First-principles data

| Crystal | Symmetry | System | Theory | Remark | Result |
|---|---|---|---|---|---|
| the reaction cyclo[CCCHCHCHCH]* → cyclo[CCCCHCHCH]* + H* on Mo(321) | - | - | rev-vdW-DF2 | not checked against measurements | reaction energy for separately adsorbed reactants and products -0.09 eV |
| the gas-phase ligand exchange MoOCl4 + SiH2Cl2 → MoH(O)Cl3 + SiHCl3 | - | - | transition-state theory with Eckart tunneling on r2SCAN-D4//ωB97X-D3(BJ) | not checked against measurements | log10(k_∞/cm³ molecule⁻¹ s⁻¹) at 100 °C -25.5; log10(k_∞/cm³ molecule⁻¹ s⁻¹) at 200 °C -23.3; log10(k_∞/cm³ molecule⁻¹ s⁻¹) at 300 °C -21.8; log10(k_∞/cm³ molecule⁻¹ s⁻¹) at 400 °C -20.8 |
| gaseous CH2F | - | name: fluoromethyl radical | PBE0-D3(BJ)//ωB97X-D3(BJ) | this method's mean absolute error is over its lab check's limit | adiabatic electron affinity E_ea 0.01 eV |
| F-covered bixbyite In₂O₃(111) with 3.4 F atoms per nm² | - | reaction In(NMe2)* + F* + HNMe2(g) → In(NMe2)2* + HF(g) at a top In atom (originally bonded to 3 O and 3 F), 1.78 nm² cell | rev-vdW-DF2//r2SCAN+rVV10 | not checked against measurements; a state may be metastable | ligand-uptake reaction energy 1.10 eV |
| gas-phase dissociative ionization e⁻ + Y(vinyl)Cl2 → Y(vinyl)Cl + Cl⁺ + 2 e⁻ | - | - | ωB97M-V//ωB97X-D3(BJ) | not checked against measurements | thermodynamic threshold energy at 0 K 18.41 eV |
| Ta-substituted 2H-MoTe₂ (P63/mmc, 3.12% of Mo replaced, N_Ta = 4.1×10²⁰ cm⁻³) | - | bulk layered crystal, periodic array of neutral dopants, at the undoped r2SCAN+rVV10 lattice, no spin-orbit coupling | r2SCAN on r2SCAN+rVV10 geometries | not checked against measurements; the sampled k-points may miss some valleys | VBM position above E_F 0.089 eV; E_C − E_F 0.951 eV |
| gas-phase reaction CHF3 → CHF2 + F | - | - | ωB97M-V//PBE0-D3(BJ) | - | bond dissociation energy at 298 K (as an enthalpy) 530.1 kJ/mol; reaction Gibbs energy, Δ_rG, at T = 298 K and p = 1 bar 484 kJ/mol; reaction Gibbs energy, Δ_rG, at T = 500 K and p = 1 bar 452 kJ/mol; reaction Gibbs energy, Δ_rG, at T = 700 K and p = 1 bar 420 kJ/mol |
| amorphous Ta₂O₅ surface bearing 4.7 OH groups per nm² | - | reaction C4H12NSi* + H2O → C4H13NOSi + H* at a full inhibitor layer of bis(dimethylamino)dimethylsilane (bound by SiMe2(NMe2)2 + H* → SiC4H12N* + C2H7N; 3.1 per nm²), 1.27 nm² cell | rev-vdW-DF2//r2SCAN+rVV10 | r2SCAN+rVV10 missed its lab check on layers' densities and losses; a higher saddle may lie on the way; one patch of a glass that a learned potential made; the slab has a lower form | activation energy from the adsorbed state 1.52 eV; energy of the transition state with respect to the separated reactants 0.94 eV |
| SrAg₂Si₂ | I4/mmm | r2SCAN structure | r2SCAN+SOC | - | specific Sharvin conductance, (001) plane 0.539 ×10¹⁵ S/m²; specific Sharvin conductance, (100) plane 0.453 ×10¹⁵ S/m²; specific Sharvin conductance, (110) plane 0.451 ×10¹⁵ S/m²; specific Sharvin conductance, (101) plane 0.468 ×10¹⁵ S/m²; specific Sharvin conductance, (111) plane 0.456 ×10¹⁵ S/m² |
| gas-phase dissociation InH(OMe)⁻ → InH + OCH3⁻ | - | - | ωB97M-V//ωB97X-D3(BJ) | not checked against measurements | dissociation energy D_0 2.14 eV |
| amorphous InGaZnO4 (cooled at 270 K/ps) | - | O atom (bonded to 1 In and 3 Zn; 2.85 Å from the defect) at interstitial H (charge -1; as a hydroxyl; nearest metals Zn at 2.4 Å, Zn at 2.5 Å, Ga at 2.5 Å, Zn at 2.9 Å and Zn at 3.1 Å) | r²SCAN | not checked against measurements; a learned potential made the glass; metals trap two of the electrons, and in HSE06 such forms are almost never as stable as charge +1; without the cell's charged background, about 0.2 eV higher per unit of positive charge; with the core hole its sign may differ | O 1s binding energy shift without final-state effects, relative to the O average in the defect-free film 0.48 eV; O 1s binding energy shift in the initial-state approximation, relative to the same atom without the defect 0.07 eV |
| gas-phase dissociative electron attachment e⁻ + 1-C4H8 → allyl⁻ + CH3 | - | parent molecule: 1-butene, allyl: allyl radical | CCSD(T)//ωB97X-D3(BJ) | not checked against measurements | thermodynamic threshold energy at 0 K 2.69 eV |
| Langmuir-Hinshelwood step hfac* + NH₃* → Hhfac* + NH₂* on Ir(111) | - | Hhfac: hexafluoroacetylacetone (enol), hfac: hexafluoroacetylacetonate | rev-vdW-DF2 | not checked against measurements | reaction energy for separately adsorbed reactants and products 0.27 eV |
| polar orthorhombic (Pca21) HfO2 with Ce on 6.25% of the cation sites | - | (001) film at +3% biaxial strain, one quasi-random Hf30Ce2O64 cell, single domain, axis 1 the long one and 3 along the polarization as counted from fluorite | r2SCAN+rVV10 | not checked against measurements | piezoelectric coefficient e33 -2.61 C m⁻²; piezoelectric coefficient e31 -4.14 C m⁻²; piezoelectric coefficient e32 -2.26 C m⁻²; piezoelectric coefficient e15 -0.79 C m⁻²; piezoelectric coefficient e24 0.25 C m⁻² |
| CH₃CH(CH₂)NC* → CH₃C(CH₂)NC* + H* on Ni(111) | - | - | harmonic transition-state theory on rev-vdW-DF2 | this method missed its lab check on barriers | log10 k_f(200 °C) in s⁻¹ 8.3; log10 k_f(300 °C) in s⁻¹ 9.0; log10 k_f(400 °C) in s⁻¹ 9.5; log₁₀(k_−1/s⁻¹), reverse step, per site with θ = 1 for each reacting adsorbate, T = 300 °C 5.7 |
| the gas-phase dissociation SiH2(OEt)2 → SiH(OEt)2 + H | - | - | B2GP-PLYP-D3(BJ)//ωB97X-D3(BJ) | not checked against measurements | bond cleavage energy at 0 K 3.95 eV |
| gaseous RuF2Cl⁺ | - | quintet, cation of: chlorodifluororuthenium | B2GP-PLYP-D3(BJ)//ωB97X-D3(BJ) | the singlet is spin-contaminated, so the true gap may differ much; a ground state's spin is unsure | E(singlet) − E(quintet) 0.49 eV |
| D022 Al₃Hf | - | r2SCAN structure | r2SCAN+SOC | - | resistivity–mean free path product for transport along a, constant-λ approximation 15.1 ×10⁻¹⁶ Ω m²; resistivity–mean free path product for transport along c, constant-λ approximation 16.1 ×10⁻¹⁶ Ω m²; ρλ (constant λ, from direction-averaged σ) 15.4 ×10⁻¹⁶ Ω m² |
| 4-atom Cu cluster on a free-standing MoS₂ monolayer with 1/16 of the top-layer S atoms removed | - | unreacted with the surface | rev-vdW-DF2 | the same calculation in r2SCAN+rVV10 missed its lab check; the flat form isn't level | energy of the heaped or upright form less the flat-lying form -0.53 eV |
| HCHO–TiSi₂(131) adsorption system (Strukturbericht C54 substrate, Si/Ti termination, Miller indices in the a < b < c setting) | - | - | rev-vdW-DF2 | this method missed its lab check on binding energies | ΔG of adsorption at 200 °C and a pressure of 10 Pa, harmonic adsorbate model -0.99 eV; ΔG of adsorption at 300 °C and a pressure of 10 Pa, harmonic adsorbate model -0.73 eV; ΔG of adsorption at 400 °C and a pressure of 10 Pa, harmonic adsorbate model -0.47 eV |
| Co(tmeda)Cl adsorbed on Si-terminated CoSi2(111) | - | tmeda: tetramethylethylenediamine | RPBE//rev-vdW-DF2 | the same calculation in rev-vdW-DF2 missed its lab check; some starts fell apart, so it may be short-lived | formation energy referenced to solid Co and gas-phase CH₄, NH₃, HCl and H₂ 6.49 eV |
| Al–Br scission in adsorbed Al(N(CH₃)₂)2Br yielding surface-bound Al(N(CH₃)₂)2 and Br fragments on Al/Sc-terminated Al₃Sc(111) | - | - | harmonic transition-state theory on optB88-vdW//rev-vdW-DF2 | the same calculation in rev-vdW-DF2 missed its lab check on barriers | log10 k_f(200 °C) in s⁻¹ 11.1; log10 k_f(300 °C) in s⁻¹ 11.6; log10 k_f(400 °C) in s⁻¹ 12.0; log₁₀(k_−1/s⁻¹), reverse step, per site with θ = 1 for each reacting adsorbate, T = 300 °C 9.5; log10 of the probability of reaction per surface impingement from the gas at 300 °C 0.0 |
| vacant O site in amorphous Ga–Zn oxide (Ga:Zn = 1:2) | - | 156-atom sample no. 7 | DD-PBE0 | a learned potential made the glass; not checked against measurements | E_c − E(+2/0), lowest-energy site for each charge state 0.53 eV |
| borophosphosilicate glass with a 3:2:14 molar ratio of boron to phosphorus to silicon (model composition Si₂₈B₆P₄O₇₅) | - | reaction P-O + H2 → P-H + H-O of one molecule with one P-O bond, lowest found in a search over such bonds | r2SCAN on r2SCAN+rVV10 geometries | the same calculation in r2SCAN+rVV10 missed its lab check on reaction energies; the glass is a bond-switching model | Δ_rE relative to the infinitely separated molecule and glass, negative if exoergic -0.12 eV |
| Si(111)-H surface | - | reaction SiHSiH3(g) + H* → SiH2(SiH3)* (insertion in a surface bond) at a surface Si atom, 1.15 nm² cell | r2SCAN+rVV10 | - | d_Si-Si (new bond, final state) 2.35 Å; Si-H internuclear distance across the new bond in the optimized product structure 1.49 Å |
| La-doped polar orthorhombic HfO₂ (Pca2₁) with La on 6.25% of cation sites and charge-compensating vacancies on 1.56% of O sites | - | (111) film at +2% biaxial strain, one quasi-random Hf30La2O63 cell | r2SCAN+rVV10 | - | mean q_B(La) 2.14 e; mean q_B(Hf) 2.73 e; mean q_B(O) -1.37 e |
| amorphous mixed oxide of indium, gallium and zinc in the atomic proportions 4:2:3 | - | O atom (bonded to 2 In and 2 Ga at 1.89 to 2.30 Å), defect-free, quenched sample 1 | r2SCAN with semicore states | such values missed their lab check; a learned potential made the glass | electric quadrupole coupling constant C_Q of the O-17 nucleus 3.28 MHz |
| amorphous mixed oxide of indium, gallium and zinc in the atomic proportions 3:1:1 | - | In atom (bonded to 6 O; 2.78 Å from the defect) at interstitial H (charge -1; as H on metal; nearest metals In at 1.8 Å, Ga at 1.9 Å, In at 2.8 Å, In at 3.0 Å and In at 3.2 Å) | r²SCAN | not checked against measurements; a learned potential made the glass; usually not the lowest form at this charge; without the cell's charged background, about 0.2 eV higher per unit of positive charge; with the core hole its sign may differ | In 1s binding energy shift without final-state effects, relative to the In average in the defect-free film -0.42 eV; In 1s binding energy shift in the initial-state approximation, relative to the same atom without the defect 0.08 eV |
| monoclinic ZrO2 | P21/c | vacancy of O, charge 0, on the O site with 4 Zr at 2.15 to 2.27 Å | r²SCAN | the vacancy's electrons may be shared out unevenly | net Bader charge of one zirconium atom located 2.2 Å from the center of the defect, for the lower-valued of 2 kinds of site there 2.06 e; Bader charge on a single Zr atom at 2.2 Å from the defect centre, the higher of 2 distinct values there 2.40 e; net Bader charge of one zirconium atom located 2.3 Å from the center of the defect, for the lower-valued of 2 kinds of site there 2.43 e; Bader charge on a single Zr atom at 2.3 Å from the defect centre, the higher of 2 distinct values there 2.51 e; net Bader charge of one oxygen atom located 2.5 Å from the center of the defect, for the lower-valued of 2 kinds of site there -1.38 e; Bader charge on a single O atom at 2.5 Å from the defect centre, the higher of 2 distinct values there -1.32 e |
| amorphous sp²-bonded BN | - | one Ar atom, at one cell's lowest site, centred 3.17 Å from the nearest atom of the undisturbed glass, closest contact Ar to B 3.17 Å | PBE0-D3(BJ) on r2SCAN+rVV10 geometries | not checked against measurements; the glass is a bond-switching model | dissolution energy (referenced to the free gas, negative if favorable) -0.29 eV |
| initially clean Ge(100)-p(2×2) with buckled dimers after adsorption of 4.7 Cl atoms per nm² | - | removal of one surface atom as GeCl(g), 1.28 nm² cell | r2SCAN+rVV10 | not checked against measurements; an upper bound | removal energy of the most easily removed site found, with surface species providing any ligands 4.67 eV |
| NiCp2 adsorbed on Ni/Si-terminated NiSi(010) (axes b < a < c) | - | - | rev-vdW-DF2 | - | minimum bond length from adsorbed-species carbon to surface silicon 1.95 Å; longest C–C bond in the adsorbed species 1.56 Å; d_max(Ni-C) within the adsorbate 2.16 Å |